Computed values

| Crystal | Symmetry | Case | Theory | Remark | Enthalpy of solution at saturation [eV] | Volume difference relative to the pure host [Å³ per solute atom] | Solute magnetic moment [μB] |
|---|---|---|---|---|---|---|---|
| MnScGe | #189 | single vanadium impurity atom | DFT (r2SCAN) | it replaces Sc | -0.13 | -6.5 | 2.2 |